Within ωB97X-D3(BJ), the gas-phase ligand exchange MoH2(EtCp)2 + Zn(C2H5)2 → MoH(C2H5)(EtCp)2 + ZnH(C2H5) is found to have a Mo-C distance (new bond in the first product) of 2.24 Å, a Mo-C Mayer bond order (new bond in the first product) of 0.95, a Hirshfeld charge on the Mo in the first product of 0.41 e, a Zn-H distance (new bond in the second product) of 1.54 Å, a Zn-H Mayer bond order (new bond in the second product) of 0.94 and a Hirshfeld charge on the Zn in the second product of 0.41 e.
the transition state of the gas-phase reaction MoH2Cp2 + SiH(NH2)3 → MoH3Cp + Si(NH2)3(cyclo[CHCHCHCHCH]) (triplet path; second reactant: a molecular model of a hydride on nitride; surface modeled: silicon nitride) was studied in ωB97X-D3(BJ) (remark: another of the model's groups binds in the highest saddle, which may lie too low), where its Mo-C distance (breaking bond) equals 2.35 Å, its Mo-C Mayer bond order (breaking bond) equals 1.19, its Si-H distance (breaking bond) equals 1.60 Å, its Si-H Mayer bond order (breaking bond) equals 0.47, its Mo-H distance (forming bond) equals 1.77 Å and its Mo-H Mayer bond order (forming bond) equals 0.47.
Within ωB97X-D3(BJ), the product complex of the gas-phase protolysis MoHCp(CO)3 + HCl → MoHCl(CO)3 + CpH (singlet spin state) is found to have a Mo-C distance (bond that the reaction breaks) of 2.25 Å, a Mo-C Mayer bond order (bond that the reaction breaks) of 2.49, a H-Cl distance (bond that the reaction breaks) of 2.52 Å, a H-Cl Mayer bond order (bond that the reaction breaks) of 0.03, a Mo-Cl distance (bond that the reaction forms) of 2.52 Å and a Mo-Cl Mayer bond order (bond that the reaction forms) of 0.88.
an intermediate of the gas-phase ligand exchange MoCp2Cl2 + AlH3 → MoHCpCl2 + AlH2Cp (2S+1 = 1, both reactant-side and product-side bonds present) was studied in ωB97X-D3(BJ), where its Mo-C distance (bond that the reaction breaks) equals 2.37 Å, its Mo-C Mayer bond order (bond that the reaction breaks) equals 1.13, its Al-H distance (bond that the reaction breaks) equals 1.68 Å, its Al-H Mayer bond order (bond that the reaction breaks) equals 0.40, its Mo-H distance (bond that the reaction forms) equals 1.73 Å and its Mo-H Mayer bond order (bond that the reaction forms) equals 0.54.